Simulation summary

r²SCAN on HSE06 geometries run on diamond cubic Si (space group Fd-3m, cubic), nitrogen–boron complex (N_{Si}–B_{Si}), charge -1, spin 1/2, about C3v symmetry, nucleus: Si with 4 Si at 2.35 to 2.36 Å, 8.13 Å from the atom with the most spin, mean of 3 alike (remark: sensitive to the k-mesh; rough, as it's sensitive to the k-mesh; the isotropic part lacks core polarization) finished: ²⁹Si isotropic hyperfine coupling constant = -5.43 MHz, ²⁹Si anisotropic hyperfine parameter b (with A∥ = a + 2b) = -0.30 MHz
DFT-HSE06 run on 4H-SiC (space group P6_3mc, hexagonal), chromium at the silicon position (Cr_{Si}), 4H polytype, charge +1, spin 1/2, on the hexagonal site of Si, about C1 symmetry, nucleus: Si with 4 C at 1.87 to 1.91 Å, 3.1 Å from the atom with the most spin, the lower in isotropic coupling's size of 2 such (remark: the isotropic part lacks core polarization) finished: ²⁹Si isotropic hyperfine coupling constant = -12.9 MHz, ²⁹Si anisotropic hyperfine parameter b (with A∥ = a + 2b) = -1.15 MHz